First-principles data

With r²SCAN+D3(BJ)-ATM, we obtain for the neutral Ag vacancy (VAg) (site 1 of 2) in SrAg2SnS3Se [P1] (32-atom cell, from the pure elements) a formation energy E_f of 0.30 eV.
With HSEsol+SOC, we obtain for the (110) surface of HfZrMoIr [F-43m] (4.6 Å film) a DOS near E_F (about ±0.2 eV) of 0.718 states/eV per atom.